binary-encounter-Bethe (BEB) theory on G0W0 levels//ωB97X-D3(BJ) predicts that gaseous Co(NO) (name: nitrosylcobalt) (remark: not checked against measurements; a ground state's spin is unsure; spin-contaminated; lacks the spin-orbit correction) has a total electron-impact ionization cross section at 8 eV of 0.0544 Å², a total electron-impact ionization cross section at 10 eV of 0.407 Å², a total electron-impact ionization cross section at 12 eV of 0.927 Å², a total electron-impact ionization cross section at 15 eV of 1.73 Å², a total electron-impact ionization cross section at 20 eV of 3.12 Å² and a total electron-impact ionization cross section at 30 eV of 5.17 Å². r2SCAN ΔSCF on HSE06 geometries gives an O atom (bonded to 1 Si at 1.61 Å and 1 Zr at 1.98 Å with an angle of 145°; 4.9 Å from the defect's centre; 0.4 Å into the amorphous SiO2 from the SiO2/Hf0.5Zr0.5O2 interface nearest the channel's lower face) at interstitial H (charge -1; 2.2 Å into the amorphous SiO2 from the SiO2/Hf0.5Zr0.5O2 interface nearest the channel's lower face) in a stack of Hf0.5Zr0.5O2/SiO2 on Si(001) (remark: atoms' shifts narrowly missed their lab check; one small model of the interface) a ΔBE of O 1s (reference: mean line inside the a-SiO2 on top of the channel, defect absent) of -1.63 eV. r2SCAN+rVV10 predicts that the reaction Si-O + H2 → Si-H + H-O of one molecule with one Si-O bond in glassy SiO_x at x = 1.5 (Si44O66 structural model) (at one 1.66 Å bond picked for a low transition state, with the attacked Si bonded to 2 O and 2 Si, and the leaving O to 2 Si at an angle of 147° to the bond, at the transition state) (remark: the glass is a bond-switching model) has a QTAIM charge of the attacked Si center of 1.70 e, a net atomic charge of the leaving O from Bader analysis of -1.52 e, an atoms-in-molecules (AIM) net charge of the molecule's attacking hydrogen of -0.57 e and a Bader charge q(H) of the transferred atom of 0.54 e. r²SCAN gives a suspended 2.05 nm diameter [100]-oriented nanowire of tantalum monophosphide (#109) (one 70-atom Ta35P35 unit per period, alternative magnetic configuration with atomic moments totaling 0.52 μB, the largest 0.44 μB) (remark: partly reconstructed from the ideal cut; magnetic here, unlike the bulk, perhaps spuriously) a ΔE per 70-atom cell with respect to the magnetic configuration with moments of up to 0.44 μB totalling 0.74 μB of 0.003 eV. r²SCAN gives an O atom (bonded to 3 In and 1 Ga; 2.54 Å from the defect) at an O vacancy holding two H (charge 0; as two H on metals; the missing O was bonded to 4 In; nearest metals In at 2.1 Å, In at 2.2 Å, In at 2.4 Å, In at 2.6 Å and In at 3.8 Å) in amorphous indium gallium zinc oxide with an atomic ratio of In:Ga:Zn = 3:1:1 (remark: such values missed their lab check; a learned potential made the glass; the structure isn't a minimum in HSE06) a ¹⁷O quadrupolar coupling constant C_Q of 2.60 MHz and an electric field gradient asymmetry parameter of 0.66. r²SCAN predicts that an O atom (bonded to 2 In and 1 Ga; 3.48 Å from the defect) at an O vacancy (charge +2; the missing O was bonded to 3 Ga; nearest metals Ga at 2.2 Å, Ga at 2.2 Å, Ga at 2.8 Å, Ga at 2.9 Å and Ga at 3.5 Å) in amorphous InGaO_x (In/Ga = 1/1) (remark: such values missed their lab check; a learned potential made the glass) has a ¹⁷O quadrupolar coupling constant C_Q of 5.11 MHz and an electric field gradient asymmetry parameter of 0.15. RPBE predicts that diffusion of Ti in the plane of the coincidence interface of Ir(111) with Si-terminated 3C-SiC(111) (4:3 lattice match, 30° rotation, strains of 1.9% and 1.9% in SiC) (remark: the same calculation in r2SCAN missed its lab check; an idealized interface) has an energy difference between substitutional Ti and the most stable state of Ti there of 0.00 eV and a relative stability of the Ti_Ir–V_Ir pair (energy above the most stable Ti state there) of 1.01 eV. HSE predicts that a Si dangling bond (backed by two O and one Si) with added Cl near the interface of SiO2 on Si(111) (1.4 Å into the amorphous SiO2 from interface 1) (remark: one site in one model; shallow levels aren't counted; a lower structure may be missing) has a stable charge q for E_V ≤ E_F ≤ E_C of Si of 0.00 e. GGA-PBEsol gives palladium monosilicide (#62) (MnP-type phase, lattice parameters b < a < c, shear deformation in the (101)[010] system with relaxation of the other stresses) a shear stress based on instantaneous area at a shear strain γ of 1.4% of 1.22 GPa, a shear stress based on instantaneous area at a shear strain γ of 3.5% of 3.04 GPa, a shear stress based on instantaneous area at a shear strain γ of 7% of 5.94 GPa, a shear stress based on instantaneous area at a shear strain γ of 10.5% of 8.41 GPa, a shear stress based on instantaneous area at a shear strain γ of 12.2% of 9.34 GPa and a shear stress based on instantaneous area at a shear strain γ of 14% of 10.1 GPa. binary-encounter-Bethe (BEB) theory on G0W0 levels//ωB97X-D3(BJ) predicts that gaseous Si(OMe)3(Me-amd) (name: (N,N'-dimethylacetamidinato)trimethoxysilane) (remark: not checked against measurements) has a Maxwellian-averaged ionization rate coefficient at an electron temperature of 2 eV of 7.9e-16 m³/s, a Maxwellian-averaged ionization rate coefficient at an electron temperature of 3 eV of 6.2e-15 m³/s, a Maxwellian-averaged ionization rate coefficient at an electron temperature of 5 eV of 4e-14 m³/s and a Maxwellian-averaged ionization rate coefficient at an electron temperature of 10 eV of 2.2e-13 m³/s. r²SCAN gives brittle cleavage along a (111) sheet of Sb solutes occupying Rh lattice sites in metallic rhodium (#225) (1 Sb per 4 primitive in-plane unit cells (planar density 4.0 × 10¹⁴ cm⁻²), electrically neutral cell, fracture plane between layers initially 2.19 Å apart) an energy per unit area to pull the two half-crystals rigidly apart by 0.25 Å of 0.367 J/m2, an energy per unit area to pull the two half-crystals rigidly apart by 0.45 Å of 0.906 J/m2, an energy per unit area to pull the two half-crystals rigidly apart by 0.65 Å of 1.455 J/m2, an energy per unit area to pull the two half-crystals rigidly apart by 0.9 Å of 2.051 J/m2, an energy per unit area to pull the two half-crystals rigidly apart by 1.4 Å of 2.869 J/m2 and an energy per unit area to pull the two half-crystals rigidly apart by 2.2 Å of 3.443 J/m2. transition-state theory with Eckart tunneling on r2SCAN-D4//ωB97X-D3(BJ) gives the gas-phase reaction (C5H5)Rh(CH2CHCHCH2) + HBr → Rh(CH2CHCHCH2)Br + cyclopentadiene (remark: the same calculation in ωB97M-V missed its lab check on rates) a log10 k at 100 °C (high-pressure limit, k in cm³ molecule⁻¹ s⁻¹) of -22.7, a log10 k at 200 °C (high-pressure limit, k in cm³ molecule⁻¹ s⁻¹) of -20.8, a log10 k at 300 °C (high-pressure limit, k in cm³ molecule⁻¹ s⁻¹) of -19.6 and a log10 k at 400 °C (high-pressure limit, k in cm³ molecule⁻¹ s⁻¹) of -18.7. HSE06-D3(BJ)//r2SCAN+rVV10 predicts that the reaction Si-H* + AlCl3 → Si-AlCl2* + HCl (ligand exchange on a hydrogen-ended surface) on H:Si0.5Ge0.5(100)-2×1 (two H per dimer, one on each atom) (in-plane supercell area 1.22 nm²) (remark: not checked against measurements; one random arrangement of the alloy) has a ΔE‡ (from the adsorbed state) of 1.41 eV, a transition-state energy relative to the separated reactants of 0.45 eV, an E_a,rev (from adsorbed products) of 0.30 eV and an overall energy barrier including desorption (largest rise from any state to a later one) of 1.65 eV. r²SCAN predicts that In-doped ZnTe (F-43m, 5.6×10²⁰ cm⁻³, 3.12% of Zn sites substituted) (neutral dopant repeated periodically, cell clamped at the dopant-free r2SCAN+rVV10 lattice, SO coupling ignored) (remark: not checked against measurements; its carriers are neither clearly free nor bound) has a ΔE_V on doping (host-core aligned) of 0.001 eV, an unfolded weight at the valence band edge E_v of 99 %, an atom-projected weight of In at the valence band edge E_V of 0.4 % and an E_v(minority spin) − E_v(majority spin) of 0.011 eV. HSE predicts that a fluorine–fluorine defect pair (F_O–F_O) in monoclinic zirconium oxide (charge +1, spin 1/2, on the O site with 3 Zr at a mean 2.09 Å and the O site with 3 Zr at a mean 2.09 Å, about C1 symmetry, nucleus: Zr with 7 O at 2.07 to 2.27 Å, 3.28 Å from the atom with the most spin) (remark: hardly checked against measurements for such a metal; much of the isotropic part may be the PAW potential's error; the isotropic part is numerically unsure by about 3 MHz; the orbital term is left out, and may be large; the isotropic part lacks core polarization) has an isotropic hyperfine parameter a for zirconium-91 of 20.5 MHz. r²SCAN gives an O atom (bonded to 3 In and 1 Ga; 3.00 Å from the defect) at interstitial H (charge -1; as H on metal; nearest metals In at 1.8 Å, In at 1.9 Å, Ga at 2.6 Å, Ga at 3.0 Å and Ga at 3.1 Å) in amorphous InGaO_x (In/Ga = 1/2) (remark: not checked against measurements; a learned potential made the glass; usually not the lowest form at this charge; includes a lasting rearrangement of the glass; without the cell's charged background, about 0.2 eV higher per unit of positive charge; with the core hole its sign may differ) an O 1s BE shift (initial state only) vs. mean O BE of the defect-free film of 0.03 eV and an O 1s binding energy shift without final-state effects, relative to the same atom in the absence of the defect of -0.01 eV. r²SCAN gives a carbon–hafnium defect pair (C_O–Hf_Al) in alpha-aluminium oxide (most stable geometry for each charge state) (remark: not checked against measurements) an ε(+1/0) − E_v of 1.99 eV, a pressure derivative of the (+1/0) level position above the valence-band maximum of 2 meV/GPa and a pressure coefficient of the energy separation from the (+1/0) level up to the CBM of 48 meV/GPa. LC-ωPBE-D3(BJ)/SMD//B3LYP-D4 gives the aqueous cleavage of the Si-O bond of Si(OSiH3)(OH)2-OSiH3 (a cluster model of SiO2) by OH⁻ (6 further explicit waters, etchant at 1 mol/L, associative path) (remark: this method missed its lab check) an effective activation Gibbs energy at 25 °C (maximum rise above the lowest preceding minimum, reactants included) of 68.4 kJ mol⁻¹ and a log10 of the per-bond transition state theory rate in s⁻¹ at 25 °C in 1 M etchant of 0.8. r²SCAN gives an ordered alloy formed by replacing 1 out of every 16 Ru atoms with Sn in ruthenium metal (#194) (cell formula Ru15Sn, SG P-6m2, charge 0, tensile axis [0001], other σ_ij = 0) (remark: run without spin, though a magnetic state lies lower at the highest stress) a volume change at 11.2% tensile strain of 6.4 %, a volume change at 12.5% tensile strain of 7.2 %, a volume change at 15% tensile strain of 8.6 % and a volume change at 17.5% tensile strain of 10.0 %. HSE06+D3(BJ) predicts that an O dangling bond (backed by one Al) with F in place of the O near the interface of amorphous Al2O3 on monolayer WSe2 (1.2 Å into the amorphous Al2O3 from interface 2) (remark: one site in one model; shallow levels aren't counted; includes a wider rearrangement of the stack) has a stable net charge for a Fermi energy anywhere between the band edges of the WSe2 monolayer of 0.00 e. ωB97M-V/SMD//B3LYP-D4 with no outer waters predicts that WO3(C2H3NO2)²⁻ (aq) (distorted trigonal bipyramidal, singlet, ligand bound by 1 O on N and 1 carbonyl O; ligand, in any protonation state: acetohydroxamate) has an IAO net charge q(W) of 1.98 e, an intrinsic atomic orbital charge on the acetohydroxamate ligand of -1.23 e and an average IAO charge per oxo ligand of -0.92 e. r2SCAN molecular dynamics predicts that the recoil ejection of Hf from the surface of reconstructed bare monoclinic HfO2(001) with O then replaced by 2 Cl at 2.8 per nm² (θ = 0° kick along the outward normal to Hf, 15.22 eV, anchored by 4 Hf-O and 2 Hf-Cl bonds, 3.39 Å below the highest atom, 1.06 nm² cell, 0 K, single trajectory) (remark: may be off, as the trajectory didn't conserve energy well) has an increase in potential energy at t = 192.31 fs of 10.28 eV, an increase in potential energy at t = 291.3 fs of 10.23 eV, an increase in potential energy at t = 354.3 fs of 11.28 eV, an increase in potential energy at t = 405.3 fs of 11.23 eV, an increase in potential energy at t = 483.82 fs of 10.24 eV and an increase in potential energy at t = 549.82 fs of 10.38 eV. HSE predicts that a carbon–vacancy defect pair (C_B–V_B) in h-boron nitride (#194) (at the measured lattice, charge 0, spin 1, about Cs symmetry, nucleus: N with 3 B at 1.44 to 1.46 Å, 2.39 Å from the atom with the most spin) (remark: not fully relaxed) has a ¹⁴N principal hyperfine coupling constant (smallest in magnitude) of 5.49 MHz, a ¹⁴N A-tensor eigenvalue of intermediate magnitude of 5.50 MHz, a principal ¹⁴N hyperfine coupling constant of largest magnitude of 9.30 MHz and a core-polarization contribution to the ¹⁴N isotropic hyperfine coupling constant of -1.05 MHz. harmonic transition-state theory on rev-vdW-DF2 predicts that the surface step Al(CH3)3* + CuI* → Al(CH3)3I* + Cu* on the Al/Cu-terminated (101) surface of θ-CuAl2 (remark: this method missed its lab check on barriers; the surface itself rearranges; no saddle was found on the path; further bonds break past the saddle) has a log10 of the forward rate constant in s⁻¹ at 200 °C, per site at unit coverages of 10.3, a log10 of the forward rate constant in s⁻¹ at 300 °C, per site at unit coverages of 10.9, a log10 of the forward rate constant in s⁻¹ at 400 °C, per site at unit coverages of 11.3 and a log10(k_rev/s⁻¹) at 300 °C, per site at unit coverages of 13.1.